Simulation summary

Crystal; Symmetry; Theory; Result
Fe10LaSi2; Immm; r2SCAN; "shortest Fe–Fe distance 2.38 Å; first-neighbor distance r(Fe–Si) 2.44 Å; first-neighbor distance r(La–Fe) 3.05 Å"
Cu3(P2O7)2; P-1; r2SCAN; "first-neighbor distance r(P–O) 1.49 Å; first-neighbor distance r(Cu–O) 1.87 Å"